Simulation summary

tetragonal MoPt$_4$ (I4/mmm, tetragonal) was studied in PET-OMAD-S (machine-learned potential), where its volume equals 15.0 Å³/atom.